Relaxed structures from a DFT study of Mo(PhEt)2 adsorbed on Mo(110) precovered with 1.1 PhEt per nm²

They can include metastable forms and reference structures, such as a clean host or a free molecule. Learned potentials proposed many of the starting structures, and made any amorphous part.

A slab (C32H40Mo101), relaxed in rev-vdW-DF2 with the first 50 atoms held:
173
Lattice="13.6343 0 0 -4.5448 12.8545 0 0 0 27.5" pbc="T T F"
Mo 0 0 6
Mo 2.727 0 6
Mo 5.454 0 6
Mo 8.181 0 6
Mo 10.907 0 6
Mo -0.909 2.571 6
Mo 1.818 2.571 6
Mo 4.545 2.571 6
Mo 7.272 2.571 6
Mo 9.998 2.571 6
Mo -1.818 5.142 6
Mo 0.909 5.142 6
Mo 3.636 5.142 6
Mo 6.363 5.142 6
Mo 9.089 5.142 6
Mo -2.727 7.713 6
Mo 0 7.713 6
Mo 2.727 7.713 6
Mo 5.454 7.713 6
Mo 8.181 7.713 6
Mo -3.636 10.284 6
Mo -0.909 10.284 6
Mo 1.818 10.284 6
Mo 4.545 10.284 6
Mo 7.272 10.284 6
Mo 0.909 1.286 8.226
Mo 3.636 1.286 8.226
Mo 6.363 1.286 8.226
Mo 9.089 1.286 8.226
Mo 11.816 1.286 8.226
Mo 0 3.856 8.226
Mo 2.727 3.856 8.226
Mo 5.454 3.856 8.226
Mo 8.181 3.856 8.226
Mo 10.907 3.856 8.226
Mo -0.909 6.427 8.226
Mo 1.818 6.427 8.226
Mo 4.545 6.427 8.226
Mo 7.272 6.427 8.226
Mo 9.999 6.427 8.226
Mo -1.818 8.998 8.226
Mo 0.909 8.998 8.226
Mo 3.636 8.998 8.226
Mo 6.363 8.998 8.226
Mo 9.089 8.998 8.226
Mo -2.727 11.569 8.226
Mo 0 11.569 8.226
Mo 2.727 11.569 8.226
Mo 5.454 11.569 8.226
Mo 8.181 11.569 8.226
Mo 8.18 0.002 10.443
Mo -0.904 2.557 10.443
Mo 10 2.573 10.444
Mo 6.356 5.134 10.433
Mo 8.181 7.707 10.441
Mo 10.892 7.739 10.449
Mo -3.634 10.287 10.444
Mo -1.815 12.853 10.446
Mo 10.903 0.01 10.457
Mo 1.816 2.573 10.467
Mo 4.546 2.575 10.459
Mo 7.289 2.565 10.466
Mo 0.92 5.136 10.452
Mo 3.624 5.146 10.477
Mo 9.069 5.148 10.455
Mo 11.804 5.145 10.462
Mo 0.018 7.709 10.459
Mo 2.744 7.713 10.453
Mo 5.469 7.699 10.467
Mo -0.91 10.28 10.464
Mo 1.82 10.281 10.455
Mo 4.529 10.29 10.462
Mo 7.277 10.279 10.467
Mo -4.533 12.849 10.454
Mo 0.922 12.838 10.467
Mo 10.912 3.835 12.544
Mo 0.93 1.269 12.597
Mo 3.65 1.261 12.585
Mo 11.848 1.286 12.551
Mo 0.032 3.849 12.633
Mo 5.473 3.86 12.564
Mo 8.186 3.887 12.561
Mo 4.556 6.414 12.589
Mo -0.922 6.462 12.56
Mo 3.644 8.948 12.567
Mo -1.811 8.983 12.593
Mo 0.919 8.999 12.569
Mo 6.343 9.033 12.601
Mo -2.716 11.57 12.584
Mo -0.046 11.559 12.577
Mo 5.466 11.555 12.639
Mo 8.2 11.594 12.594
Mo 6.341 1.276 12.664
Mo 9.094 1.314 12.707
Mo 2.775 3.796 12.73
Mo 1.798 6.398 12.69
Mo 7.297 6.432 12.69
Mo 10.032 6.404 12.735
Mo 9.089 9.006 12.718
Mo 2.725 11.547 12.749
C 0.243 5.607 14.502
C 7.642 8.329 14.62
H -0.63 6.271 14.743
C 10.081 8.004 14.711
C 4.299 11.609 14.725
C 6.74 0.045 14.804
C 7.512 1.28 14.799
C 1.178 3.293 14.778
C 5.078 12.846 14.78
C 8.946 1.249 14.931
C 0 4.171 14.851
C 8.565 6.036 14.906
H 4.51 6.349 14.876
C 9.914 6.56 14.913
C 7.429 6.899 14.868
C 8.96 8.933 14.88
H 6.773 8.966 14.9
H 1.049 2.229 15.032
H -1.014 3.762 14.953
C 1.541 6.179 14.995
H -2.574 8.401 15.031
C 2.855 11.613 14.954
H 8.197 11.769 14.979
H 7.01 2.192 15.138
C 2.501 3.875 15.088
H 0.355 10.195 15.081
H 4.799 10.701 15.083
H 6.107 12.793 15.141
H 5.71 0.11 15.166
H 8.425 5.009 15.265
C 2.661 5.306 15.295
H 6.504 6.578 15.34
H 1.575 7.223 15.32
H 9.463 2.089 15.394
H 3.283 3.195 15.426
H 10.694 6.002 15.437
H 2.776 9.588 15.62
H 5.326 4.192 15.717
H -3.454 10.461 15.733
C 3.97 5.895 15.753
C 9.172 10.038 15.898
C 2.339 10.56 15.923
C 8.154 11.165 15.915
H 7.123 10.802 16.039
C 0.829 10.421 16.058
C 4.905 4.909 16.445
H 3.747 6.758 16.404
H 0.357 11.337 16.447
H 12.359 1.85 16.489
Mo 1.025 4.717 16.705
H 0.575 9.599 16.746
H 8.366 11.869 16.735
H 5.746 5.43 16.922
H 9.19 9.568 16.903
H 2.766 10.79 16.922
H 10.773 1.548 17.239
H 11.183 3.995 17.207
H 4.372 4.342 17.222
C 11.787 1.928 17.429
C 11.731 3.368 17.935
H -1.381 6.046 17.971
H 12.252 1.254 18.163
C -0.57 4.026 18.212
C -0.485 5.457 18.177
H 0.588 2.186 18.374
C 0.612 3.275 18.411
C 0.759 6.12 18.459
H 0.802 7.211 18.459
C 1.872 3.941 18.607
H 2.776 3.347 18.748
C 1.919 5.363 18.726
H 11.134 3.405 18.865
H 2.872 5.867 18.899
